Simulation summary

[r²SCAN] InAlP2 (space group P-4m2), Ge on P's site: Bader charge of the Ge atom (defect charge +1) = -1.09 e, Bader charge of the Ge atom (defect charge 0) = -1.28 e, Bader charge of the Ge atom (defect charge -1) = -1.45 e
[r²SCAN] cubic ordered Mg0.125Zn0.875Se (space group F-43m), germanium at the magnesium position, ordered phase of the alloy: Bader charge of the Ge atom (defect charge +2) = 1.05 e, Bader charge of the Ge atom (defect charge +1) = 0.84 e, Bader charge of the Ge atom (defect charge 0) = 0.73 e